First-principles data

Task: estimate the DFT-HSE06 result for InAlO3 in R3m (at 12 GPa).
Answer: computed direct gap Eg,dir 4.604 eV

Task: estimate the DFT-HSE06 result for lithium niobate-type MgTiO₃ (biaxial ε∥ = +1%, (101̄0) plane).
Answer: computed direct gap Eg,dir 5.323 eV, elastic strain energy 1.777 meV per atom and direction-averaged in-plane stress σip (positive for tension) 3.124 GPa
Measurements on unstrained MgTiO3 (R-3) find a band gap of 3.7 eV (298 K).

Q: What does r2SCAN+D3(BJ) give for NaLi₂BiI₆ in R3, #146 (biaxial ε∥ = +3%, (0001) plane)?
A: The computed direct gap Eg,dir is 2.978 eV.

Task: estimate the DD-RSH-CAM result for ReO3-type CaZrF₆ (biaxial ε∥ = +2.4%, (001) plane).
Answer: computed direct gap Eg,dir 14.28 eV

Task: estimate the DFT-HSE06 result for Na₂SeO₄ in I4̄2m, #121.
Answer: computed direct gap Eg,dir 6.034 eV

Task: estimate the DFT-HSE06 result for LaGe2TaO8 in I-4.
Answer: computed direct gap Eg,dir 5.120 eV and hole effective mass mh* harmonically averaged over directions 1.341 m0

Task: estimate the HSE06+D3 result for C₅N₄ in R3c, #161.
Answer: computed direct gap Eg,dir 7.682 eV

Q: What does DFT-HSE06 give for BaAl₂Te₄ in I422, #97?
A: The computed direct gap Eg,dir is 2.479 eV.